First-principles data

Compound, Space group, Case, Theory, Remark, Result
Ti-covered TiN(100) surface with N/Ti termination (atomic Ti adlayer), -, in-plane cell area 1.07 nm², optB88-vdW//rev-vdW-DF2, not checked against measurements; lies above a mixture of thinner and denser layers in rev-vdW-DF2; the program warned about an electronic state, "average formation energy per adsorbed species at 7.5 per square nanometre, referred to solid titanium 0.51 eV; average formation energy per adsorbed species at 13.0 per square nanometre, referred to solid titanium 0.17 eV"
Hf2Si2O5N2 in the amorphous state, -, "reaction Si-O + H2O → Si-OH + H-O of one molecule with one Si-O bond, at a 1.7 Å bond chosen as representative, where the Si under attack is bound to 3 O and 1 N and the departing O to 2 Si and 1 Hf, that O having back bonds at 121° and 127° to the bond", r²SCAN on r²SCAN+rVV10 geometries, the same calculation in r2SCAN+rVV10 missed its lab check on reaction energies; a learned potential made the glass; other bonds change too; the search is unsure in glasses with a metal, reaction energy relative to the gas-phase molecule and the pristine glass (negative = exothermic) 0.83 eV
gaseous Pd(CO)2⁺, -, "doublet, cation of: dicarbonylpalladium", ωB97X-D3(BJ), -, distance from central Pd to ligand C 2.047 Å; carbon–palladium–carbon angle 180 deg
gaseous PdMe2(PMe3)2, -, -, PBE0-D3(BJ), -, dipole moment 5.38 D; E_HOMO -5.55 eV; calculated E_gap (HOMO-LUMO) 5.15 eV; zero-point energy (ZPE) 793.1 kJ/mol; standard molar entropy S°_m(298 K) 590 J/(mol K); harmonic wavenumber of the strongest infrared band 958 cm^-1
gas-phase DEA pathway from BH(OH)2 to the fragment anion OH⁻ and its neutral counterpart BH(OH), -, -, B2GP-PLYP-D3(BJ)//ωB97X-D3(BJ), not checked against measurements, reaction threshold energy from thermochemistry at 0 K 4.57 eV
SiH2F2 adsorbate on W(110), -, -, detailed balance with unit sticking on r²SCAN+rVV10//rev-vdW-DF2, the same calculation in rev-vdW-DF2 missed its lab check on binding energies, log10(kd/s⁻¹) for desorption at 200 °C -11.9; log10(kd/s⁻¹) for desorption at 300 °C -6.9; log10(kd/s⁻¹) for desorption at 400 °C -3.4
gaseous CuCp(py), -, name: (cyclopentadienyl)(pyridine)copper, ωB97M-V without VV10//ωB97X-D3(BJ), not checked against measurements, static isotropic electronic polarizability α_iso 21.8 Å^3
gaseous SiH(OSiH3), -, name: hydrido(siloxo)silicon, binary-encounter-Bethe (BEB) theory on Hartree-Fock orbitals with an ωB97M-V threshold, not checked against measurements, σ_max (total electron-impact ionization) 9.00 Å²; electron ionization (EI) cross-section peak energy 66 eV
Y on N's site in free-standing monolayer h-BN, -, -, r²SCAN+rVV10+SOC, the same atoms are lower as another defect; its spin or shape changed in this method; such values missed their lab check, (+1/0) thermodynamic transition level above the valence band edge 1.67 eV; vacuum-referenced (+1/0) charge transition level -4.37 eV
GaN (P63mc) with Te on 2.78% of the N sites (1.2×10²¹ cm⁻³), -, "periodic array of neutral dopants, at the undoped r2SCAN lattice", r²SCAN, not checked against measurements, average relative lattice constant change expected on relaxing the supercell 1.133 %; relative change in lattice parameter c on relaxing the cell 1.239 %; fractional change in lattice spacing normal to c if the supercell were relaxed 1.080 %; doping-induced linear strain coefficient β (ε = βN) 9.28 Å^3; calculated bandgap variation arising from impurity-induced lattice strain alone -0.233 eV
"polar orthorhombic (Pca21) HfO2 with La on 12.5% of the cation sites, Ti on 6.25% of the cation sites and compensating vacancies on 3.12% of the O sites", -, "stress-free, one quasi-random Hf26La4Ti2O62 cell", r²SCAN+rVV10, the polar phase is strongly distorted, mean static k value at fixed strain 25.6; static k value along the long a-axis at fixed strain 21.8; strain-clamped static dielectric constant εbb 26.6; static relative permittivity εr along the polar c-axis at constant strain 28.3
Si3H8* → SiH3SiHSiH3* + H* on Si-precovered Ni/Si-terminated NiSi(111) (2.6 Si/nm²), -, in-plane cell area 1.16 nm², optB88-vdW//rev-vdW-DF2, not checked against measurements, "surface reaction energy ΔE, each adsorbate in its own cell -0.81 eV"
anatase-type TiO2 containing 1 oxygen vacancy and 2 Ti-site Al for every 8 formula units, -, "lowest arrangement found, (001) film at 0% biaxial strain, space group P-1, the ideal anatase cell's axes a ≤ b", r²SCAN+rVV10, "not checked against measurements; the anatase cell is partly reconstructed; from finite fields, so perhaps 2-3% low", optical dielectric constant ε_opt (E ∥ a) 5.05; optical dielectric constant along the b axis 5.07; c-axis electronic dielectric constant 5.12
InGaZnO4, P2/m, "Zn on Ga's site, with its cations ordered, net spin 2 μB at charge +1 and 1 μB at charge 0, in a metastable form at charge +1", r²SCAN, one charge would lose its carrier to a band; depends on the cell's size; from an extrapolated curve; such values missed their lab check, "ΔE_rel at q = +1, initial geometry q = 0 0.29 eV; Huang–Rhys factor in charge state +1, starting from the geometry of charge state 0 4.8"
"tricarbonyl(1,3-cyclohexadiene)ruthenium adsorbed on hydroxylated monoclinic HfO2(-111), with 2.3 terminal OH and 2.3 bridging OH per nm²", -, "coverage 0.76 per nm², intact", HSE06-D3//r²SCAN+rVV10, not checked against measurements, "E_slab+ads − E_slab − E_ads,free -1.04 eV"
F2 on the 2×1 reconstructed Si(100) surface terminated by one Cl per dimer atom, -, "intact molecule, surface coverage 0.85 nm^-2", HSE06-D3//r²SCAN+rVV10, "not checked against measurements; at best metastable, as a reacted form is lower in r2SCAN+rVV10", "E_slab+ads − E_slab − E_ads,free -0.03 eV"
amorphous In-Ga-Zn-O (In:Ga:Zn = 5:1:6), -, "Zn atom (bonded to 4 O; 3.74 Å from the defect) at an O vacancy holding one H (charge +1; as H on metal; the missing O was bonded to 1 In, 1 Ga and 1 Zn; nearest metals Ga at 1.8 Å, Zn at 2.0 Å, In at 2.5 Å, Zn at 3.3 Å and In at 3.8 Å)", HSE06 on r²SCAN geometries, such values missed their lab check; a learned potential made the glass, C_Q (e²qQ/h) of ⁶⁷Zn 38.8 MHz
amorphous In-Ga-Zn-O (In:Ga:Zn = 1:1:4), -, "O atom (bonded to 2 In and 2 Zn; 2.78 Å from the defect) at an O vacancy holding one H (charge +1; as H on metal; the missing O was bonded to 1 In and 3 Zn; nearest metals Zn at 1.9 Å, Zn at 1.9 Å, Zn at 1.9 Å, In at 2.4 Å and Zn at 3.4 Å)", HSE06 on r²SCAN geometries, "such values missed their lab check; a learned potential made the glass; the sign means little, as η is near 1", ¹⁷O NMR quadrupolar coupling parameter C_Q -2.21 MHz
BAs, F-43m, "intrinsic stacking fault on (111), under 3% compressive strain along the plane's normal, counting the work against that constant stress", r²SCAN, not checked against measurements, fault energy per unit area 119 mJ/m²
Te-substituted 3C-SiC (F-43m) at a doping level of 1.5×10²¹ atoms/cm³ (3.12% of Si lattice positions), -, "neutral dopants in a periodic supercell, lattice constants fixed at the undoped r2SCAN values, -43m site symmetry, without SOC", HSE06 on r²SCAN geometries, "not checked against measurements; another form is close in energy, and other methods may prefer it", "VBM energy of the doped crystal relative to the pristine VBM, after alignment at the host cores -0.108 eV; unfolded spectral weight of the valence band maximum 99 %; proportion of the VBM wavefunction residing on Te 0.9 %; CBM shift upon doping, with host-core alignment -0.279 eV; spectral weight retained by the conduction band edge 98 %; Te-projected weight of the conduction-band edge 12 %"
F on O's site in amorphous In-Ga-Zn oxide (In:Ga:Zn = 1:3:6), -, "charge -1, as a fluoride ion, with two electrons trapped near it, with F bonded to Zn at 2.00 Å, Zn at 2.15 Å, Zn at 2.32 Å", r²SCAN, "a learned potential made the glass; the ion has left its site, so it's more like an interstitial near a neutral vacancy", "highest local vibrational mode frequency of the defect (harmonic, frozen host) 332 cm^-1; Bader charge q_Bader of that F -0.81 e"
one Mo atom on free-standing monolayer 1H-WSe2 with a vacancy of one W and all its six Se neighbours, -, "where it lands, in a periodic sheet of 74 atoms", HSE06+rVV10 on r²SCAN+rVV10 geometries, -, E_HOMO − E_vac (atom side) -5.45 eV; LUMO energy relative to the vacuum level on the atom's side -4.77 eV
CH2C(O)CC(CH)O + O → CH2C(O)CC(C)O + OH reaction with all species adsorbed on Mo(110), -, -, RPBE//rev-vdW-DF2, not checked against measurements, "surface reaction energy ΔE, each adsorbate in its own cell 0.77 eV"
O in place of one Ru atom 0.7 Å below the Ru(10-10) surface, -, O relaxes off the site, BEEF-vdW on rescaled rev-vdW-DF2 geometries, "the same calculation in rev-vdW-DF2 missed its lab check on pure metals; metastable, as the impurity lies lower away from the site", "substitution energy ΔE_sub (O reservoir: H2O gas minus H2, Ru reservoir: solid Ru) 1.24 eV; impurity segregation energy, E(this site) − E(same site type 4.6 Å deep) -2.56 eV"